Computed values

Formula; Symmetry; Functional; Result
Sr₄Mg₄Ga₃Sn intermetallic; Pm; GGA-PBEsol; electronic DOS in a window of about ±0.4 eV centered on the Fermi energy 0.613 states/eV per atom
BiLa₄As₂Te; Cmmm; r²SCAN; "electronic DOS in a window of about ±0.4 eV centered on the Fermi energy 0.306 states/eV per atom; total-energy difference E − E(ordered P2/m) 66.68 meV per atom"